DFT-r2SCAN gives a Zn atom (bonded to 4 O; 3.06 Å from the defect) at interstitial H (charge -1; as a hydroxyl; nearest metals Ga at 2.4 Å, Zn at 2.6 Å, Ga at 2.6 Å, In at 2.7 Å and In at 2.9 Å) in InGaZnO4 (amorphous, quench rate = 3 K/ps) (remark: such values missed their lab check; a learned potential made the glass; metals trap two of the electrons, and in HSE06 such forms are almost never as stable as charge +1; includes a lasting rearrangement of the glass) a QCC C_Q for Zn-67 of 16.9 MHz and an EFG asymmetry parameter η of 0.40.